{"formula": "Nb₃S₄Se₄W", "sg": "Cm, #8", "xc": "PBE+D3(BJ)", "remark": "doubtful", "density of states within about 0.4 eV of the Fermi level [states/eV per atom]": 0.596}
{"formula": "PtSe₄Sn", "sg": "P3̄m1, #164", "case": "neutral antisite tin on the selenium sublattice (Sn_{Se}) (next to 3 Pt), supercell size: 24 atoms", "xc": "r2SCAN+D3(BJ)", "density of states within about 0.4 eV of the Fermi level [states/eV per atom]": 0.261}
{"formula": "NZr", "sg": "P6₃/mmc, #194", "case": "neutral vacancy on the zirconium sublattice (V_{Zr}), supercell size: 36 atoms", "xc": "DFT-PBE", "density of states within about 0.4 eV of the Fermi level [states/eV per atom]": 0.276}
{"formula": "G-phase Al₁₂Mn", "case": "germanium replacing aluminum (Ge_{Al}), substitution level 1/24", "xc": "DFT (r2SCAN)", "density of states within about 0.4 eV of the Fermi level [states/eV per atom]": 0.280}
{"formula": "Th", "sg": "Fm-3m", "xc": "DFT (r2SCAN)", "density of states within about 0.4 eV of the Fermi level [states/eV per atom]": 1.204}
{"formula": "Br₂Ca₂CuO₂", "case": "neutral vacancy on the bromine sublattice (V_{Br}) in a sheet, supercell size: 28 atoms", "xc": "PBE+D4", "remark": "doubtful", "density of states within about 0.4 eV of the Fermi level [states/eV per atom]": 0.085}
{"formula": "CoCuNi", "sg": "P3m1, #156", "case": "neutral antisite cobalt on the nickel sublattice (Co_{Ni}), supercell size: 27 atoms", "xc": "DFT (r2SCAN)", "density of states within about 0.4 eV of the Fermi level [states/eV per atom]": 0.835, "spin polarisation near the Fermi level [%]": -65.56, "net spin moment of the cell [μB]": 23.54, "largest spin moment on one atom [μB]": 1.981}
{"formula": "Cu₃InO₂", "sg": "R3̄m, #166", "case": "lead replacing copper (Pb_{Cu}), 16.7% Pb doping", "xc": "DFT-PBE", "remark": "doubtful", "density of states within about 0.4 eV of the Fermi level [states/eV per atom]": 0.217}
{"formula": "RuNiAl2", "sg": "P4/mmm", "case": "Pd substituting for Ru, 25% Pd", "xc": "DFT-PBEsol", "density of states within about 0.4 eV of the Fermi level [states/eV per atom]": 0.335}
{"formula": "PtSSe₃Ti", "sg": "P3m1, #156", "xc": "PBE+D3(BJ)", "density of states within about 0.4 eV of the Fermi level [states/eV per atom]": 0.341}
{"formula": "Mo₂NbS₈W", "sg": "P1, #1", "xc": "GFN1-xTB (tight binding)", "density of states within about 0.4 eV of the Fermi level [states/eV per atom]": 0.364}
{"formula": "CSnZr₂ MAX phase", "sg": "P6₃/mmc, #194", "case": "boron replacing carbon (B_{C}), substitution level 1/8", "xc": "DFT-PBE", "density of states within about 0.4 eV of the Fermi level [states/eV per atom]": 0.358}
{"formula": "Al₂Ge₂La", "sg": "P3̄m1, #164", "case": "antimony replacing germanium (Sb_{Ge}), substitution level 1/12", "xc": "LAK", "density of states within about 0.4 eV of the Fermi level [states/eV per atom]": 0.346}
{"formula": "Hf₃N₄Ti", "sg": "Pmmm, #47", "case": "niobium replacing hafnium (Nb_{Hf}) (site 1 of 2), substitution level 1/12", "xc": "DFT (r2SCAN)", "density of states within about 0.4 eV of the Fermi level [states/eV per atom]": 0.322}
{"formula": "HfSe₄Ta", "sg": "P3̄m1, #164", "case": "niobium replacing tantalum (Nb_{Ta}), substitution level 1/4", "xc": "r2SCAN+rVV10", "density of states within about 0.4 eV of the Fermi level [states/eV per atom]": 0.329}
{"formula": "As₂CoIrPd₂", "sg": "Pmn2₁, #31", "case": "nickel replacing palladium (Ni_{Pd}) (13-fold site), 12.5% Ni doping", "xc": "DFT-PBE", "density of states within about 0.4 eV of the Fermi level [states/eV per atom]": 0.455}
{"formula": "TaMo3S6Se2", "sg": "Pm", "case": "neutral Mo interstitial, 24-atom cell", "xc": "optB88-vdW", "remark": "doubtful: the cells may differ in a second way, such as a distortion that only some of them made, so their differences needn't come from the stated change", "density of states within about 0.4 eV of the Fermi level [states/eV per atom]": 0.250}
{"formula": "AgAl₆Hf₄Zn", "sg": "C2/m, #12", "xc": "DFT-PBEsol", "density of states within about 0.4 eV of the Fermi level [states/eV per atom]": 0.560}
{"formula": "Sr2TiNbO6", "sg": "P4/mmm", "case": "neutral O vacancy (next to 1 Nb and 1 Ti), 30-atom cell", "xc": "DFT-PBE", "density of states within about 0.4 eV of the Fermi level [states/eV per atom]": 0.304}
{"formula": "CrN₃Ti₂", "sg": "Immm, #71", "xc": "DFT-PBE", "density of states within about 0.4 eV of the Fermi level [states/eV per atom]": 0.386, "spin polarisation near the Fermi level [%]": -14.60, "largest spin moment on one atom [μB]": 2.112}
{"formula": "B₄CrTi", "sg": "P6/mmm, #191", "case": "carbon replacing boron (C_{B}), 25% C doping", "xc": "TPSS", "density of states within about 0.4 eV of the Fermi level [states/eV per atom]": 0.350, "spin polarisation near the Fermi level [%]": 49.81, "net spin moment of the cell [μB]": 2.891, "largest spin moment on one atom [μB]": 2.550}
{"formula": "HfO₈Ti₂V", "sg": "Cmmm, #65", "xc": "DFT (r2SCAN)", "remark": "doubtful: the average over energy may be far from the value at the Fermi level itself, and can even change the other way", "density of states within about 0.4 eV of the Fermi level [states/eV per atom]": 0.229}
{"formula": "Al₉Ta₂Ti", "sg": "Fmmm, #69", "xc": "rev-vdW-DF2", "density of states within about 0.4 eV of the Fermi level [states/eV per atom]": 0.269}
{"formula": "Hf₂Se₆Ti", "sg": "C2/m, #12", "case": "indium replacing hafnium (In_{Hf}), 25% In doping", "xc": "PBE+D3(BJ)", "density of states within about 0.4 eV of the Fermi level [states/eV per atom]": 0.251}